First-principles data

When a Ga atom (bonded to 4 O; to 5 O without the defect; 2.26 Å from the defect) at an O vacancy (charge +2; the missing O was bonded to 2 Ga and 1 Zn; nearest metals Zn at 1.6 Å, Ga at 2.3 Å, Ga at 2.3 Å, Ga at 2.6 Å and Ga at 3.2 Å) in amorphous form of InGaZnO4 is calculated with r²SCAN (remark: not checked against measurements; a learned potential made the glass; without the cell's charged background, about 0.2 eV higher per unit of positive charge; with the core hole its sign may differ), the initial-state Ga 1s binding-energy shift (relative to its element's mean in the defect-free film) is 0.54 eV and the initial-state Ga 1s binding-energy shift (relative to the same atom without the defect) is 0.22 eV.